Simulation summary

Q: What does r2SCAN+rVV10//rev-vdW-DF2 give for chd adsorbed on Ru(0001) precovered with 5.9 Cl per nm² (1.02 nm² cell, chd: 1,3-cyclohexadiene) (remark: the same calculation in rev-vdW-DF2 missed its lab check on clean surfaces)?
A: The chemisorption or physisorption energy (negative if bound) is -1.45 eV and the ΔE_ads relative to the clean surface (positive = weaker adsorption) is 1.44 eV.

Task: estimate the RPBE//rev-vdW-DF2 result for CH3OH on (CH3)3CN/Mo(110) at a precoverage of 2.9 (CH3)3CN/nm² (lateral cell area: 1.75 nm²) (remark: the same calculation in rev-vdW-DF2 missed its lab check on clean surfaces).
Answer: chemisorption or physisorption energy (negative if bound) 0.48 eV

Task: estimate the r2SCAN+rVV10 result for XeF2 adsorbed on Si(111), with one Cl on each top Si atom (coverage 0.87 per nm², intact) (remark: not checked against measurements; at best metastable, as a reacted form is lower in r2SCAN+rVV10).
Answer: E_slab+ads − E_slab − E_ads,free -0.22 eV

Task: estimate the rev-vdW-DF2//r2SCAN+rVV10 result for iPrOH adsorbed on amorphous HfO2 with 6.7 F per nm² (molecularly adsorbed at 0.84 per nm²) (remark: not checked against measurements; one small patch, and a learned potential made the glass; the surface is metastable, as it has a lower form; a bond of the surface opens).
Answer: E_slab+ads − E_slab − E_ads,free -1.45 eV

Q: What does rev-vdW-DF2 give for Al(CH3CH(CH2)CH3)2Cl on Al/Ru-terminated RuAl(110) (remark: this method missed its lab check)?
A: The chemisorption or physisorption energy (negative if bound) is -2.61 eV and the formation energy relative to Al(s), CH4(g), HCl(g) and H2(g) is 1.40 eV.

Task: estimate the r2SCAN+rVV10 result for trisilylamine adsorbed on Ge(100)-(2×1), with one Cl on each dimer atom (molecularly adsorbed at 0.78 per nm²) (remark: not checked against measurements; at best metastable, as a reacted form is lower in r2SCAN+rVV10).
Answer: E_slab+ads − E_slab − E_ads,free -0.35 eV

Q: What does RPBE//rev-vdW-DF2 give for Rh(EtCp)(chd) adsorbed on Rh(211) precovered with 1.1 (EtCp) per nm² (1.78 nm² cell, chd: 1,3-cyclohexadiene) (remark: the same calculation in rev-vdW-DF2 missed its lab check on clean surfaces; an adsorbate's ring lies on the surface, and has nearly left its metal)?
A: The chemisorption or physisorption energy (negative if bound) is 0.16 eV and the ΔE_ads relative to the clean surface (positive = weaker adsorption) is 0.61 eV.

Task: estimate the ωB97M-V//r2SCAN+rVV10 result for Pt(MeCp)Me3 adsorbed on hydroxylated bixbyite In2O3(111), with 3.4 bridging OH per nm² (coverage 0.56 per nm², intact) (remark: not checked against measurements).
Answer: E_slab+ads − E_slab − E_ads,free -1.04 eV

Task: estimate the rev-vdW-DF2 result for SiCl4 adsorbed on the Si-terminated Mo3Si(110) surface precovered with 8.9 Si atoms/nm² (lateral cell area: 1.35 nm²) (remark: this method missed its lab check on clean surfaces).
Answer: chemisorption or physisorption energy (negative if bound) -0.49 eV and ΔE_ads relative to the clean surface (positive = weaker adsorption) -0.05 eV

Task: estimate the RPBE//rev-vdW-DF2 result for SiCl2 adsorbed on Co/Si-terminated CoSi(100) precovered with 10.2 O per nm² (1.17 nm² cell) (remark: the same calculation in rev-vdW-DF2 missed its lab check on clean surfaces; the surface itself rearranges; the layer rearranges into a lower form than its reference; may include a further rebuilding of the surface).
Answer: chemisorption or physisorption energy (negative if bound) -1.18 eV and ΔE_ads relative to the clean surface (positive = weaker adsorption) 0.37 eV

Task: estimate the RPBE//rev-vdW-DF2 result for HiPr-amd adsorbed on Al/Cu-terminated η2-CuAl(001) (axes b < c < a) (HiPr-amd: N,N'-diisopropylacetamidine) (remark: the same calculation in rev-vdW-DF2 missed its lab check).
Answer: chemisorption or physisorption energy (negative if bound) -0.18 eV and energy of formation from CH4(g), NH3(g) and H2(g) 8.07 eV

Task: estimate the r2SCAN+rVV10//rev-vdW-DF2 result for CH3Cl adspecies on the Al termination of Ni2Al3(10-11) (remark: the same calculation in rev-vdW-DF2 missed its lab check).
Answer: chemisorption or physisorption energy (negative if bound) -0.49 eV and energy of formation from CH4(g), HCl(g) and H2(g) 0.45 eV

Task: estimate the RPBE//rev-vdW-DF2 result for atomic Cl adsorbed on Si-terminated NbSi2(10-12) precovered with 7.8 CH3O per nm² (1.53 nm² cell) (remark: the same calculation in rev-vdW-DF2 missed its lab check on clean surfaces; the surface itself rearranges; the layer rearranges into a higher form than its reference, and a lower one may exist).
Answer: chemisorption or physisorption energy (negative if bound) -2.19 eV and ΔE_ads relative to the clean surface (positive = weaker adsorption) 1.03 eV

Task: estimate the RPBE//rev-vdW-DF2 result for C2H2 adsorbed on Al-terminated θ-CuAl2(001) precovered with 5.5 N per nm² (1.46 nm² cell) (remark: the same calculation in rev-vdW-DF2 missed its lab check on clean surfaces; the surface itself rearranges; the layer rearranges into a higher form than its reference, and a lower one may exist; an adsorbed state may be short-lived).
Answer: chemisorption or physisorption energy (negative if bound) -1.39 eV and ΔE_ads relative to the clean surface (positive = weaker adsorption) 0.35 eV

Q: What does RPBE//rev-vdW-DF2 give for Si2H6 on IrSi(011) (axes b < a < c), Si termination, precovered with 5.1 F per nm² (lateral cell area: 1.57 nm²) (remark: the same calculation in rev-vdW-DF2 missed its lab check on clean surfaces; an adsorbed state may be short-lived; it may split as it lands)?
A: The chemisorption or physisorption energy (negative if bound) is 0.27 eV.

Task: estimate the RPBE-D3//r2SCAN+rVV10 result for InMe3 adsorbed on fluorinated anatase TiO2(001), with 4.7 terminal F per nm² (molecularly adsorbed at 0.78 per nm²) (remark: not checked against measurements; the real surface's reconstruction is left out; a bond of the surface opens).
Answer: E_slab+ads − E_slab − E_ads,free -0.73 eV

Task: estimate the optB88-vdW//rev-vdW-DF2 result for SiHCl3 on MnP-type RhSi(011) (axes b < a < c), Si termination, precovered with 12.6 Si per nm² (lateral cell area: 1.58 nm²) (remark: the same calculation in rev-vdW-DF2 missed its lab check on clean surfaces; the search may have missed a lower arrangement of the layer).
Answer: chemisorption or physisorption energy (negative if bound) -0.54 eV

Task: estimate the rev-vdW-DF2//r2SCAN+rVV10 result for SiH2(NEt2)2 adsorbed on bare wurtzite ZnO(10-10) (molecularly adsorbed at 0.54 per nm²) (remark: not checked against measurements; partly dissociated, with a bond stretched by over 18%).
Answer: E_slab+ads − E_slab − E_ads,free -2.51 eV

Task: estimate the ωB97M-V//r2SCAN+rVV10 result for WCl5/α-quartz SiO2(0001) (bare, Si–O–Si-terminated) (molecularly adsorbed at 0.70 per nm²) (remark: not checked against measurements).
Answer: E_slab+ads − E_slab − E_ads,free -0.47 eV

Task: estimate the ωB97M-V//r2SCAN+rVV10 result for Si(OEt)4 adsorbed on bare GaAs(110) (molecularly adsorbed at 0.74 per nm²) (remark: the same calculation in r2SCAN+rVV10 missed its lab check).
Answer: E_slab+ads − E_slab − E_ads,free -1.54 eV

Task: estimate the optB88-vdW//rev-vdW-DF2 result for H2* on Al3Ti(110) (Al-terminated) with 6.4 I per nm² pre-adsorbed (lateral cell area: 1.4 nm²) (remark: the same calculation in rev-vdW-DF2 missed its lab check on clean surfaces; the layer has a lower arrangement that the search missed).
Answer: chemisorption or physisorption energy (negative if bound) -0.07 eV and ΔE_ads relative to the clean surface (positive = weaker adsorption) -0.01 eV

Task: estimate the RPBE//rev-vdW-DF2 result for TiI4 adsorbed on the H-precovered Si-terminated C54-TiSi2(111) surface (17.6 H/nm²) (lateral cell area: 1.36 nm²) (remark: the same calculation in rev-vdW-DF2 missed its lab check on clean surfaces; the surface itself rearranges; it may split as it lands; the layer has a lower arrangement that the search missed; the search may have missed a lower arrangement of the layer; may include a further rebuilding of the surface).
Answer: chemisorption or physisorption energy (negative if bound) 0.54 eV

Q: What does vdW-DF2 give for CF4 on clean Cu(100) (molecularly adsorbed at 0.99 per nm²) (remark: the same calculation in r2SCAN+rVV10 missed its lab check)?
A: The E_slab+ads − E_slab − E_ads,free is -0.16 eV.

Task: estimate the r2SCAN+rVV10 result for SiH2(NHtBu)2 adsorbed on bare MgO(100) (molecularly adsorbed at 0.71 per nm²) (remark: not checked against measurements).
Answer: E_slab+ads − E_slab − E_ads,free -1.74 eV